DFT results

* Cs2MoCl6 [I4/mmm]: r²SCAN+rVV10 maximum local magnetic moment 1.35 μB, magnetization 0.00 T, FM stabilisation energy against the most favourable competing order -4 meV per magnetic atom